## KYF4 (potassium yttrium fluoride) (P4/mmm)
TPSS results
electron effective mass: 0.75 electron masses

## MgZn2Se3 (magnesium zinc selenide) (P3m1)
r²SCAN results
electron effective mass: 0.15 electron masses

## ZnAlGaSe2STe (P1)
HISS results
electron effective mass: 0.24 electron masses

## LaYO2Te (I4mm)
DFT-LDA results
electron effective mass: 6.95 electron masses

## K5PS (P4/mmm)
r²SCAN results
electron effective mass: 0.26 electron masses

## Lu3Si2N3O4 (I-4m2)
r2SCAN+D3(BJ)-ATM results
electron effective mass: 0.44 electron masses

## Ba2SH2 (P-3m1)
DFT-LDA results
electron effective mass: 0.65 electron masses

## MgSb2F12 (P-1)
HSE06+D3(BJ) results
electron effective mass: 0.77 electron masses

## CaSn3O4 (P-62c)
PBEsol+D3(BJ) results
electron effective mass: 0.63 electron masses

## Li2NaInCl6 (lithium sodium indium chloride) (R3)
GGA-PBEsol results
electron effective mass: 0.70 electron masses

## Zn5S2Se2Te (R3m)
DFT-LDA results
remark: doubtful: the gap is so narrow that the bands may be inverted
electron effective mass: 0.11 electron masses

## SrPtO3 (Cmcm)
MVS results
electron effective mass: 1.34 electron masses

## BeZn3Te2S2 (C2)
BLYP results
electron effective mass: 0.16 electron masses

## HgMg3S2Te2 (P3m1)
WC results
electron effective mass: 0.15 electron masses

## TaRuP (tantalum ruthenium phosphide) (F-43m)
TASK results
electron effective mass: 0.30 electron masses

## Mg2Sn2P3Sb (C2)
SG4 results
electron effective mass: 0.12 electron masses

## MgSnF6 (magnesium tin fluoride) (Fm-3m)
LDA (VWN) results
electron effective mass: 0.59 electron masses

## LiSiNO (R3m)
TASK results
electron effective mass: 0.47 electron masses

## CsAg2Br3 (cesium silver bromide) (Immm)
r2SCAN+D3(BJ)-ATM+SOC results
electron effective mass: 0.30 electron masses

## Cs2TeO4 (I4/mmm)
LAK results
remark: doubtful
electron effective mass: 0.71 electron masses

## HfTi2O6 (Cm)
r2SCAN+rVV10 results
remark: doubtful
electron effective mass: 1.72 electron masses

## TiSi4C5 (R3m)
GGA-PBEsol results
electron effective mass: 1.08 electron masses

## In2GaSe3 (C2/m)
HSE06+D3(BJ) results
electron effective mass: 0.19 electron masses

## CdPO2Cl (P21/m)
GGA-PBEsol results
electron effective mass: 1.27 electron masses

## HgGa2Se2Te2 (C2)
r2SCAN+rVV10 results
electron effective mass: 0.18 electron masses

## BaMgLa2O5 (barium magnesium lanthanum oxide) (Immm)
r²SCAN results
electron effective mass: 0.85 electron masses

## BaCaGe4O10 (P1)
r2SCAN+D3(BJ) results
electron effective mass: 0.34 electron masses

## ZnGeS2 (P3m1)
rev-vdW-DF2 results
electron effective mass: 0.33 electron masses

## CsLiHfBr4Cl2 (C2)
GGA-PBEsol results
remark: doubtful
electron effective mass: 2.53 electron masses

## Ba2GaO3Br (P4/nmm)
GAM results
electron effective mass: 0.36 electron masses

## TiSiO4 (F-43m)
mBEEF results
electron effective mass: 3.48 electron masses

## BaAl2SnO6 (barium aluminum tin oxide) (P-3m1)
SG4 results
electron effective mass: 0.39 electron masses